r2SCAN run on Y5ScCu4 [P4/mmm], (110) surface, 7.3 Å film finished: surface energy σ = 1.16 J/m^2
HSE06 run on Ba2Ir2BGe2 [C2/m] (remark: doubtful: it includes the strain energy of another functional's geometry) finished: formation energy = -0.69 eV/atom